DFT results

formula & system & theory & remark & result \\
\hline
chlorine-terminated m-HfO2(-111) with a Cl surface density of 9.2 nm⁻² & reaction Hf* + 4 Cl* + 3 CF3COOH(g) → Hf vacancy + HfCl(CF3COO)3(g) + 3 HCl(g) at a top Hf atom (originally bonded to 4 O and 3 Cl), 1.31 nm² surface cell & ωB97M-V//r2SCAN+rVV10 & r2SCAN+rVV10 missed its lab check on which materials etch; includes the strain of a crowded layer; may include a rearrangement of the surface & overall ΔE per removed atom 1.63 eV \\
SiO2 on Si0.5Ge0.5(001) strained to the silicon lattice & Si dangling bond (backed by two Si and one Ge, a centre of the Pb family) with added OH near the interface, at a depth of 0.9 Å in the Si0.5Ge0.5 from interface 1 & HSE & one site in one model; shallow levels aren't counted; a lower structure may be missing; includes a wider rearrangement of the stack & charge state with the lowest formation energy at every Fermi level in the Si0.5Ge0.5 gap 0.00 e \\
β-Ga2O3 & Cl_O–Be_Ga complex, charge +1, spin 1/2, on the Ga site with 4 O at a mean 1.84 Å and the O site with 3 Ga at a mean 1.91 Å, about C1 symmetry, nucleus: Ga with 6 O at 1.91 to 2.10 Å, 2.1 Å from the atom with the most spin & r2SCAN on HSE06 geometries & the isotropic part lacks core polarization; in a test radical the isotropic part was over 25% off the all-electron value & isotropic hyperfine parameter a(⁶⁹Ga) -35.0 MHz; axial hyperfine coupling constant b of ⁶⁹Ga (with A∥ = a + 2b) -0.64 MHz \\
bare W(110) slab & N atom (bonded to H and 2 C, and to W of the surface) of intact adsorbed HNMe2, 0.88 nm⁻² coverage & RPBE ΔSCF on r2SCAN+rVV10 geometries & its lab check passed, but had no case like this & N 1s core-level binding energy (CLBE, Fermi-level reference, aligned to one measured peak) 400.13 eV \\